Calculated properties

Calculations on amorphous In0.94Ga0.06O1.5 with r²SCAN+rVV10 (remark: a learned potential made the glass) yield a density of 6.721 g/cm³, a Young's modulus of 101 GPa, a mean coordination of the cations of 5.46, a mean bond length of 2.141 Å and a formation energy of -1.78 eV/atom.
With r²SCAN+rVV10, we obtain for amorphous Al42Hf30Lu28 oxide (remark: a learned potential made the glass) a density of 7.109 g/cm³, a Young's modulus of 133 GPa, a mean coordination of the cations of 5.48, a mean bond length of 2.041 Å and a formation energy of -3.54 eV/atom.
With r²SCAN+rVV10, we obtain for amorphous SiO2-Y2O3-Al2O3-TiO2 (molar ratio 67.5:10.1:8.3:14.2) (remark: a learned potential made the glass) a density of 3.032 g/cm³, a Young's modulus of 78.8 GPa, a mean coordination of the cations of 4.53, a mean bond length of 1.840 Å and a formation energy of -3.18 eV/atom.
Calculations on amorphous Ge43Te39Se18 with r²SCAN+rVV10 (remark: a learned potential made the glass) yield a density of 5.230 g/cm³, a Young's modulus of 27.1 GPa, a mean coordination of 2.83, a mean bond length of 2.612 Å and a formation energy of -0.0140 eV/atom.
With r²SCAN+rVV10, we obtain for amorphous Si50Al25Ti25 oxide (remark: a learned potential made the glass) a density of 2.655 g/cm³, a Young's modulus of 74.7 GPa, a mean coordination of the cations of 4.26, a mean bond length of 1.723 Å and a formation energy of -3.07 eV/atom.
With r²SCAN+rVV10, we obtain for amorphous ZrO2-La2O3-TiO2 (molar ratio 81.6:11.7:6.7) (remark: a learned potential made the glass) a density of 5.532 g/cm³, a Young's modulus of 123 GPa, a mean coordination of the cations of 6.51, a mean bond length of 2.209 Å and a formation energy of -3.68 eV/atom.
With r²SCAN+rVV10, we obtain for amorphous P30Si27Zn25Ba18 oxide (remark: a learned potential made the glass) a density of 3.657 g/cm³, a Young's modulus of 50.7 GPa, a mean coordination of the cations of 4.83, a mean bond length of 2.052 Å and a formation energy of -2.65 eV/atom.
With r²SCAN+rVV10, we obtain for amorphous Ta2O5-TiO2-Nb2O5 (27.6 mol% TiO2 and 6 mol% Nb2O5, balance Ta2O5) (remark: a learned potential made the glass) a density of 6.844 g/cm³, a Young's modulus of 98.3 GPa, a mean coordination of the cations of 5.70, a mean bond length of 1.952 Å and a formation energy of -3.05 eV/atom.